DFT results

DFT (PBEsol) predicts that a substitutional Ga impurity at the Si site (Ga(Si)) (site 2 of 2) in platinum palladium silicide PtPdSi2 (No. 31) (Ga doping level: 25%) has a lattice constant a of 3.513 Å, a lattice constant b of 5.589 Å, a lattice constant c of 6.068 Å, a mean distance from the doped site to its 8 nearest neighbours of 2.625 Å and a change in volume per atom of 1.177 %.
DFT (PBE) predicts that a (10-11) surface slab of nickel sulfide Ni3S2 (thickness ≈ 12 Å, Ga substituted for the outermost Ni) has a work function of 4.14 eV.